Calculated properties

With r²SCAN+SOC, we obtain for cubic Hf4Zr4MoW3Ir4 (space group P-43m, No. 215) a V/N of 17.8 Å3/atom.
With DFT-PBEsol, we obtain for the (010) surface of alpha-PbO2 (space group Pbcn) (14.8 Å film) an E_vac − E_CBM of 7.15 eV.
With BLYP, we obtain for the neutral Ge vacancy (V_Ge) in tetragonal Mn2CuGe (space group P4/mmm, No. 123) (32 atoms/cell) an average DOS within approximately ±0.4 eV of the Fermi level of 0.802 states/eV per atom, a DOS spin polarization near EF of -31.57 % and a max. atomic spin moment ms of 2.832 Bohr magnetons.
Calculations on monoclinic La2Sc4As2S (space group Cm, No. 8) with AM05 (remark: doubtful: it includes the strain energy of another functional's geometry) yield a formation energy referenced to the C2/m phases of Sc6As2S and La6As2S of 76.45 meV per atom.
With DFT-HSE06, we obtain for a (110) slab of monoclinic Mn2Zn5 (space group C2/c, No. 15) (d_slab = 8.6 Å) (remark: not the ground state) a magnetization M of 1.21 μB/atom.
Calculations on a (10-10) slab of rhombohedral CoCuSn6 (space group R-3, No. 148) (d_slab = 3.5 Å) with BEEF-vdW yield a WF of 4.49 eV.
With DFT-HSE06, we obtain for tetragonal Ag2CuInS4 (space group I-4, No. 82) (remark: doubtful: it includes the strain energy of another functional's geometry) a formation energy of -0.20 eV per atom.
Calculations on Cl substituting for S (Cl_S) (next to 2 Ba, 3 K and 1 Th) in monoclinic K2BaThS4 (space group P2/m, No. 10) (1 out of 16) with r²SCAN+D4 (remark: doubtful: the moment doesn't fit the electron count, so bands are partly filled on this k-mesh) yield a total magnetization of the cell of 0.667 Bohr magnetons and a max. atomic spin moment ms of 0.054 Bohr magnetons.